amorphous SiO2 with a free OH density of 1.4 nm⁻², etch step (*O)3Si(OH) + HF(g) → (*O)3SiF + H2O(g) (HF replacing OH), reaction site: Si, initial bonds to O: 1.62, 1.63, 1.65 and 1.66 Å, bond broken: 1.62 Å, cell area: 1.45 nm²; r²SCAN+rVV10 (remark: not checked against measurements; one patch of a glass that a learned potential made; one site of one small amorphous model; the surface is metastable, as it has a lower form); reactant adsorption energy (negative if bound): -0.49 eV; reaction energy from separated reactants to separated products: -0.40 eV; energy of the adsorbed products relative to the separated reactants: -0.63 eV; desorption energy E_des of the volatile product: 0.23 eV
Si(111):F with one F per top Si, etch step ClF(g) → Cl (on the site's own Si) + F (on the site's own Si), with the surface's Si-Si (the named bond) and Si-F parted (the first reaction of ClF near the Si-Si back bond of (*Si)3SiF), periodic surface cell, 1.15 nm² in area; HSE06-D3(BJ)//r²SCAN+rVV10 with a ωB97M-V cluster correction (remark: not checked against measurements); adsorption energy before reaction (negative if bound): -0.10 eV; energy change from the separated reactants to the product: -4.00 eV